Computed values

DFT (r2SCAN) gives tetragonal Pt4CuAu (P4/mmm) a D(E_F) with spin-orbit interaction of 0.98 per eV per atom.
DFT (r2SCAN) gives orthorhombic Zr8Fe3Cu (C222) a density of states at the Fermi energy of 1.13 per eV per atom.
r2SCAN+rVV10 gives monoclinic argentic nitrate (C2/c) an electric field gradient V_zz at Ag of -6.40 ×10²¹ V/m², an asymmetry parameter of the electric field gradient at Ag of 0.01, an electric field gradient V_zz at N of 1.05 ×10²¹ V/m², an asymmetry parameter of the electric field gradient at N of 0.72, a magnitude of the N quadrupole coupling constant of 0.521 MHz and a highest ν_NQR(N) of 0.484 MHz.
DFT (r2SCAN) gives cubic Mg4P6N12S (I-43m) an energy spacing of the two uppermost valence bands of 0.00 eV.
r2SCAN+rVV10 predicts that monoclinic Na2CeInTe4 (P2/m) has a volume per atom of 32 A^3/atom.
DFT (r2SCAN) predicts that trigonal W2Al (P-3m1) has a CIE L* of 75, an a* value of -1, a yellowness (b*) of -2 and a CIE 1976 a,b chroma of 2.
DFT (r2SCAN) gives tetragonal SrPd4Pt2 (I4/mmm) an absorptive part of the interband relative permittivity at 3 eV of 10 and an absorptive part of the interband relative permittivity at 5 eV of 5.4.
DFT (r2SCAN) gives rhombohedral Sc4Ni2PdIn (R-3m) a plasma energy of 4.05 eV, a r.m.s. Fermi speed of 4.66 ×10⁵ m/s, a ρλ of 14.5 ×10⁻¹⁶ Ω m², a min. plasma freq. of 3.73 eV, a maximum plasma frequency of 4.20 eV and a ρ_0λ along the best axis of 13.5 ×10⁻¹⁶ Ω m².
DFT (r2SCAN) predicts that tetragonal SrPtSnGe2 (I4mm) has a bare conduction-electron plasma energy E_p of 5.13 eV, a minimum unscreened ħω_p over polarizations of 4.26 eV, a position of the lowest plasmon resonance of 13.86 eV, an absorptance averaged over the solar spectrum in the opaque limit of 42 %, a visible light transmittance of a 10 nm film of 28 % and a width of the energy range where the principal components of Re ε differ in sign of 0.00 eV.
r2SCAN+U gives monoclinic Ca2BiMnO6 (P2_1/m) a modulus of the Mn atomic spin moment with SO coupling of 3.38 Bohr magnetons.
r2SCAN+rVV10 predicts that orthorhombic GeTaS3 (Pnma) has a real dielectric function ε_1(633 nm) of 2.2 and an imaginary dielectric function ε_2(633 nm) of 6.6.
DFT (r2SCAN) predicts that orthorhombic YMn4Si2 (Cmmm) has a bulk modulus B_0 of 96 GPa.
DFT (r2SCAN) gives monoclinic In3Se2S2 (C2/m) a C44 of 28.2 GPa, a C55 of 29.0 GPa, a C66 of 26.0 GPa, a C15 of 0.4 GPa, a C25 of 0.7 GPa and a C35 of 9.3 GPa.
r2SCAN+rVV10 predicts that 2H-niobium disulphide has a reflectance trough wavelength of 420 nm and a reflectance at the dip minimum of 17 %.
r2SCAN shifted to the HSE06 gap gives orthorhombic La7GdO12 (I2_12_12_1) an index of refraction for a-polarized light (589 nm) of 1.99, a refractive index at 589 nm for light polarized along b of 1.98 and an index of refraction for c-polarized light (589 nm) of 1.98.
DFT (r2SCAN) predicts that CoFeSe4 (P21/c) has a site-resolved magnetic moment (Co) of 1.18 Bohr magnetons and a site-resolved magnetic moment (Fe) of -0.11 Bohr magnetons.
DFT (r2SCAN) gives tetragonal Hf2Pt9Ga (P4/mmm) an absorptive part of the interband relative permittivity at 0.5 eV of 19, an absorptive part of the interband relative permittivity at 0.75 eV of 25, an absorptive part of the interband relative permittivity at 1 eV of 27, an absorptive part of the interband relative permittivity at 1.25 eV of 19, an absorptive part of the interband relative permittivity at 1.5 eV of 23 and an absorptive part of the interband relative permittivity at 2 eV of 34.
DFT (r2SCAN) gives tetragonal Y5MgIn4 (P4/mmm) a bare conduction-electron plasma energy E_p of 2.94 eV, a minimum unscreened ħω_p over polarizations of 2.08 eV, a position of the lowest plasmon resonance of 12.33 eV, a localized surface plasmon resonance quality factor −ε_1/ε_2 at 633 nm of 0.15, an absorptance averaged over the solar spectrum in the opaque limit of 40 % and a visible light transmittance of a 10 nm film of 20 %.
DFT (r2SCAN) gives tetragonal ScMg2Pt9 (P4/mmm) an absorptive part of the interband relative permittivity at 3 eV of 13 and an absorptive part of the interband relative permittivity at 5 eV of 7.9.
DFT (r2SCAN) gives cubic Zn2Pt2O7 (Fd-3m) a site-resolved magnetic moment (Zn) of 0.04 Bohr magnetons and a site-resolved magnetic moment (Pt) of 0.23 Bohr magnetons.
DFT (r2SCAN) predicts that hexagonal Pd6SiSb2 (P-62m) has a D(E_F) with spin-orbit interaction of 0.45 per eV per atom.
DFT (r2SCAN) gives monoclinic TaPt5 (C2/m) (remark: metallic, and in good metals electrons carry most of the heat) a Pugh's ratio B/G of 2.79, a longitudinal sound velocity of 4.43 km s⁻¹, a S-wave velocity V_S of 2.18 km s⁻¹, a Debye-averaged speed of sound of 2.45 km s⁻¹, a Debye temperature of 292 K and an amorphous limit of the lattice thermal conductivity of 0.79 W/m·K.
DFT (r2SCAN) predicts that RbK2NpO5 (Immm) has a b-axis hole mass m_h,b of 4.0 m0, an a-axis hole effective mass of 4.2 m0 and a hole effective mass along the c axis of 6.8 m0.
DFT (r2SCAN) gives tetragonal SrRh2GaSn (P4/nmm) a bare conduction-electron plasma energy E_p of 3.77 eV, a minimum unscreened ħω_p over polarizations of 3.07 eV, a position of the lowest plasmon resonance of 12.56 eV, a localized surface plasmon resonance quality factor −ε_1/ε_2 at 633 nm of 0.29, an absorptance averaged over the solar spectrum in the opaque limit of 39 % and a visible light transmittance of a 10 nm film of 30 %.